Q: What does SevenNet-l3i5 (machine-learned potential) give for Mg3Al3Sb3SO2 (No. 8) (lattice parameters set to Cd3Al3Sb3SO2 values) (remark: without LO-TO splitting)?
A: The top zone-centre optical mode is 556 1/cm.

Task: estimate the HSE06 result for Au4CuSi (No. 123).
Answer: density of electronic states g(E) within roughly 0.2 eV on either side of the Fermi level 0.275 states/eV per atom

Q: What does PBEsol+U give for Cu2InGaO4 (No. 12) (remark: doubtful)?
A: The harmonic mean of the directional hole effective masses is 1.829 m_0.

Task: estimate the r²SCAN result for La2S2Te (No. 71).
Answer: εs 12.8

Q: What does HISS give for CoPt2Cu (Pmmm)?
A: The theoretical electronic band gap is 0.00 eV.

Task: estimate the PET-OMat-S (machine-learned potential) result for NaLi2Sb (No. 160).
Answer: lowest optical phonon frequency at Γ (imaginary shown as negative) 89.27 1/cm, Tr(κL)/3 at 300 K 1.583 W/m·K, κph(300 K) perpendicular to the c axis 1.971 W/m·K, κL along the c axis at 300 K 0.807 W/m·K and average lattice thermal conductivity of the isotopically pure crystal at 300 K 1.591 W/m·K

Q: What does HSE06 give for BaAg2Si2 (No. 139) (remark: without LO-TO splitting)?
A: The top zone-centre optical mode is 378 1/cm.

Task: estimate the GGA-PBEsol result for TaRhIr2 (No. 123).
Answer: mean atomic volume 14.5 Å3/atom

Q: What does r²SCAN give for Ta5W (No. 2)?
A: The mean atomic volume is 17.6 Å3/atom.

Task: estimate the r2SCAN+rVV10 result for Pb2SnSTe2 (No. 156) (+1.6% (0001) biaxial strain).
Answer: strain energy Es 3.384 meV atom⁻¹ and mean in-plane stress (negative in compression) 1.093 GPa

Q: What does PBEsol0 give for Sn2Pb3Se2Te3 (R3m)?
A: The theoretical minimum direct energy gap is 0.950 eV.

Task: estimate the HSE06 result for In3AlBi4 (No. 160).
Answer: ΔEf -0.05 eV atom⁻¹